First-principles data

| Formula | Symmetry | Case | Theory | Remark | Specific surface energy [J/m2] |
|---|---|---|---|---|---|
| Ca2RuH6 | Fm-3m | (111) surface, 4.1 Å film | r2SCAN | - | 0.60 |
| CoPdP | P4/nmm | (100) surface, 8.9 Å film | PBEsol | - | 1.89 |
| As2BaIrRu (100) | I-4m2 | 6.1-Å-thick slab | r2SCAN+SOC | doubtful: it includes the strain energy of another functional's geometry | 1.28 |
| KCl2 | C2/m | (010) surface, 8.6 Å film | PET-OMat-S (machine-learned potential) | - | 0.25 |
| In3Pd2Sc3 (10-10) | P-62m | 12.8-Å-thick slab | PET-MAD-S 1.6 (machine-learned potential) | - | 1.56 |
| C2GaTa4Zn (11-20) | P-6m2 | 4.6-Å-thick slab | r2SCAN+SOC | doubtful: it includes the strain energy of another functional's geometry | 2.68 |
| Ag2Cu7 (110) | I4/mmm | 7.7-Å-thick slab | r2SCAN | - | 1.44 |
| ordered In0.8Ga0.2Te (010) | Immm | 12.3-Å-thick slab | PET-MAD-S 1.6 (machine-learned potential) | - | 0.21 |
| V2AlN | P63/mmc | (11-20) surface, 4.3 Å film | r2SCAN+D3(BJ) | - | 2.78 |
| CrN3TiZr (110) | I4mm | 8.7-Å-thick slab | PET-OMat-S (machine-learned potential) | - | 0.86 |
| alpha-Bi2Rh (001) | - | 6.2-Å-thick slab | mBEEF | doubtful: it includes the strain energy of another functional's geometry | 0.34 |
| Cr2V3W3 (010) | Immm | 6.4-Å-thick slab | PET-OMat-S (machine-learned potential) | - | 2.98 |
| CdSe (100) | Pmmn | 4.3-Å-thick slab | HSE06 | - | 0.22 |
| Co4Fe5Ge (100) | C2/m | 5.7-Å-thick slab | PBEsol | - | 3.10 |
| C2SSbZr4 (11-20) | P-6m2 | 5.1-Å-thick slab | PET-OMat-S (machine-learned potential) | - | 1.83 |
| TbSeO3Cl | Pnma | (010) surface, 3.5 Å film | HSE06 | doubtful: it includes the strain energy of another functional's geometry | 0.42 |